{"compound": "Ge2BiGaTe5", "space_group": "P3m1", "system": "-3% biaxial strain in the (0001) plane", "method": "rev-vdW-DF2", "energy difference ΔE with respect to the unstrained lattice [meV per atom]": 12.79, "mean in-plane stress (negative in compression) [GPa]": -2.435}
{"compound": "V₃TaO₈", "space_group": "Cmmm, orthorhombic", "system": "+1.6% biaxial strain in the (100) plane, other dimensions held", "method": "PET-OMat-S (machine-learned potential)", "energy difference ΔE with respect to the unstrained lattice [meV per atom]": 9.709, "mean in-plane stress (negative in compression) [GPa]": 8.636}
{"compound": "AlGaCu₂Se₄", "space_group": "I4̄, tetragonal", "system": "+3% uniaxial strain along [100]", "method": "PET-OMAD-S (machine-learned potential)", "energy difference ΔE with respect to the unstrained lattice [meV per atom]": 2.783, "uniaxial stress (tension positive) [GPa]": 1.459}
{"compound": "CdSiCS", "space_group": "P3m1", "system": "-1% uniaxial strain along [0001]", "method": "SevenNet-0 (machine-learned potential)", "energy difference ΔE with respect to the unstrained lattice [meV per atom]": 1.247, "uniaxial stress (tension positive) [GPa]": -2.510}
{"compound": "ferroelectric orthorhombic HfO₂", "system": "-2% uniaxial strain along [100]", "method": "PET-MAD-S 1.6 (machine-learned potential)", "energy difference ΔE with respect to the unstrained lattice [meV per atom]": 4.714, "uniaxial stress (tension positive) [GPa]": -6.831}
{"compound": "Pb₆S₅Se", "space_group": "C2/m, monoclinic", "system": "+1.5% biaxial strain in the (001) plane", "method": "PET-OMat-S (machine-learned potential)", "energy difference ΔE with respect to the unstrained lattice [meV per atom]": 3.003, "mean in-plane stress (negative in compression) [GPa]": 1.151}
{"compound": "Sn₂AuPd₃", "space_group": "P3̄m1, trigonal", "system": "-2% uniaxial strain along [1-100]", "method": "PET-OMat-S (machine-learned potential)", "energy difference ΔE with respect to the unstrained lattice [meV per atom]": 1.623, "uniaxial stress (tension positive) [GPa]": -1.474}
{"compound": "Ni2GaBi", "space_group": "Pmn21", "system": "-0.75% uniaxial strain along [001]", "method": "SevenNet-l3i5 (machine-learned potential)", "energy difference ΔE with respect to the unstrained lattice [meV per atom]": 0.174, "uniaxial stress (tension positive) [GPa]": -0.469}
{"compound": "CoB", "space_group": "Pnma", "system": "-1.2% uniaxial strain along [100]", "method": "LDA", "energy difference ΔE with respect to the unstrained lattice [meV per atom]": 1.088, "uniaxial stress (tension positive) [GPa]": -4.074}
{"compound": "Lu₂Y₂La₂O₉", "space_group": "P3m1, trigonal", "system": "+1.2% uniaxial strain along [0001]", "method": "r²SCAN", "energy difference ΔE with respect to the unstrained lattice [meV per atom]": 0.774, "uniaxial stress (tension positive) [GPa]": 1.437}
{"compound": "vacancy-ordered double perovskite PdCs₂I₆", "system": "+2% uniaxial strain along [110]", "method": "r²SCAN+D3(BJ)", "energy difference ΔE with respect to the unstrained lattice [meV per atom]": 0.815, "uniaxial stress (tension positive) [GPa]": 0.308}
{"compound": "Mo₂Ti₅C₃N₄", "space_group": "Cm, monoclinic", "system": "-3% biaxial strain in the (001) plane", "method": "PBEsol", "remark": "doubtful", "energy difference ΔE with respect to the unstrained lattice [meV per atom]": 33.28}
{"compound": "Nb8Ni2SnSi", "space_group": "P422", "system": "+1.5% biaxial strain in the (110) plane", "method": "PET-MAD-S 1.6 (machine-learned potential)", "energy difference ΔE with respect to the unstrained lattice [meV per atom]": 6.279, "mean in-plane stress (negative in compression) [GPa]": 3.914}
{"compound": "ordered Sn₀.₂Si₀.₃Ge₀.₅", "space_group": "I4̄m2, tetragonal", "system": "-1.6% uniaxial strain along [110]", "method": "SevenNet-l3i5 (machine-learned potential)", "energy difference ΔE with respect to the unstrained lattice [meV per atom]": 1.263, "uniaxial stress (tension positive) [GPa]": -1.002}
{"compound": "ordered Zr₀.₂₅Ti₀.₇₅O₂", "space_group": "Cm, monoclinic", "system": "-3% biaxial strain in the (100) plane, other dimensions held", "method": "PBE", "energy difference ΔE with respect to the unstrained lattice [meV per atom]": 30.26, "mean in-plane stress (negative in compression) [GPa]": -12.56}
{"compound": "In₄CdAs₄S", "space_group": "R3m, rhombohedral", "system": "+1.5% biaxial strain in the (10-10) plane, other dimensions held", "method": "LDA", "energy difference ΔE with respect to the unstrained lattice [meV per atom]": 5.090, "mean in-plane stress (negative in compression) [GPa]": 1.956}
{"compound": "Zr₂TiHfO₈", "space_group": "P1̄, triclinic", "system": "+3% biaxial strain in the (001) plane", "method": "PBEsol", "energy difference ΔE with respect to the unstrained lattice [meV per atom]": 21.17, "mean in-plane stress (negative in compression) [GPa]": 9.308}
{"compound": "Al₃P₂As", "space_group": "Imm2, orthorhombic", "system": "+1.6% biaxial strain in the (001) plane", "method": "PBE", "energy difference ΔE with respect to the unstrained lattice [meV per atom]": 3.987, "mean in-plane stress (negative in compression) [GPa]": 1.830}
{"compound": "NdNaS₂", "space_group": "R3̄m, rhombohedral", "system": "+1% biaxial strain in the (0001) plane, other dimensions held", "method": "PET-OMat-S+D3(BJ) (machine-learned potential)", "energy difference ΔE with respect to the unstrained lattice [meV per atom]": 1.879, "mean in-plane stress (negative in compression) [GPa]": 1.247}
{"compound": "SnZn₂GeO₆", "space_group": "R3, rhombohedral", "system": "+1.5% biaxial strain in the (10-10) plane, other dimensions held", "method": "MACE-MPA-0+D3(BJ) (machine-learned potential)", "energy difference ΔE with respect to the unstrained lattice [meV per atom]": 6.179, "mean in-plane stress (negative in compression) [GPa]": 6.005}
{"compound": "ordered Ge₁.₅Si₁.₅N₄", "space_group": "P6̄, hexagonal", "system": "+1% uniaxial strain along [0001]", "method": "PBE", "energy difference ΔE with respect to the unstrained lattice [meV per atom]": 1.359, "uniaxial stress (tension positive) [GPa]": 4.037}
{"compound": "Cd₂Ru₂LaB", "space_group": "P4/mmm, tetragonal", "system": "+4.5% biaxial strain in the (001) plane", "method": "PET-MAD-S 1.6 (machine-learned potential)", "energy difference ΔE with respect to the unstrained lattice [meV per atom]": 46.11, "mean in-plane stress (negative in compression) [GPa]": 8.578}
{"compound": "ordered Rb₀.₄K₀.₆Cl", "space_group": "C2/m, monoclinic", "system": "+2% biaxial strain in the (001) plane, other dimensions held", "method": "SevenNet-0+D3(BJ) (machine-learned potential)", "energy difference ΔE with respect to the unstrained lattice [meV per atom]": 3.286, "mean in-plane stress (negative in compression) [GPa]": 0.876}
{"compound": "SnCdSiGeO₇", "space_group": "P1, triclinic", "system": "+2% biaxial strain in the (001) plane", "method": "PBE", "energy difference ΔE with respect to the unstrained lattice [meV per atom]": 5.934, "mean in-plane stress (negative in compression) [GPa]": 3.764}
{"compound": "InAlPSb", "space_group": "R3m", "system": "-2% biaxial strain in the (0001) plane", "method": "LDA", "energy difference ΔE with respect to the unstrained lattice [meV per atom]": 9.245, "mean in-plane stress (negative in compression) [GPa]": -2.866}
{"compound": "NiPtCoCu", "space_group": "Pmmm, orthorhombic", "system": "+1.5% biaxial strain in the (100) plane", "method": "PBEsol", "remark": "doubtful: it includes the strain energy of another functional's geometry", "energy difference ΔE with respect to the unstrained lattice [meV per atom]": -3.158}
{"compound": "Nb₂CN", "space_group": "R3̄m, rhombohedral", "system": "+1.5% biaxial strain in the (10-10) plane", "method": "PET-OMat-S (machine-learned potential)", "energy difference ΔE with respect to the unstrained lattice [meV per atom]": 8.031, "mean in-plane stress (negative in compression) [GPa]": 7.358}
{"compound": "Fe4GeSi3", "space_group": "R3", "system": "+1% biaxial strain in the (0001) plane", "method": "PBE", "energy difference ΔE with respect to the unstrained lattice [meV per atom]": 2.895, "mean in-plane stress (negative in compression) [GPa]": 4.115}
{"compound": "SnIn₅", "space_group": "R32, rhombohedral", "system": "-2% biaxial strain in the (0001) plane", "method": "PBEsol", "remark": "doubtful", "energy difference ΔE with respect to the unstrained lattice [meV per atom]": 1.781}
{"compound": "ordered In₀.₇₅Ga₀.₂₅Sb", "space_group": "Cm, monoclinic", "system": "-1.5% biaxial strain in the (001) plane, other dimensions held", "method": "MACE-MPA-0 (machine-learned potential)", "energy difference ΔE with respect to the unstrained lattice [meV per atom]": 4.883, "mean in-plane stress (negative in compression) [GPa]": -1.567}
{"compound": "ordered Si₀.₅Ge₀.₅", "space_group": "P3m1, trigonal", "system": "+1.2% uniaxial strain along [11-20]", "method": "SCAN", "energy difference ΔE with respect to the unstrained lattice [meV per atom]": 1.480, "uniaxial stress (tension positive) [GPa]": 1.895}
{"compound": "rocksalt LiCl", "space_group": "Fm3̄m, cubic", "system": "+2% biaxial strain in the (001) plane, other dimensions held", "method": "PBE", "energy difference ΔE with respect to the unstrained lattice [meV per atom]": 2.946, "mean in-plane stress (negative in compression) [GPa]": 1.303}